Compound	Space group	System	Theory	Hole mass (harmonic mean over directions) [m_e]
TaVO5	Pmm2	+4.5% shear strain between [010] and [001]	LDA	2.367